Computed values

orthorhombic MnNi3 in No. 47 by DFT-r2SCAN => site moments (Mn) 3.56 μB; vs lab value: MnNi3 (Pm-3m): ordered moment = 3.18 μB (for Mn, ordered alloy, average Mn moment)
cubic Gd3Ni6Ga2 in No. 229 by DFT-r2SCAN => site moments (Gd) 7.09 μB
TlCaVCl6 in P312 by r2SCAN+U+rVV10 => site moments (V) 1.76 μB
cubic Ni2InO4 in No. 227 by r2SCAN+U => site moments (Ni) 1.47 μB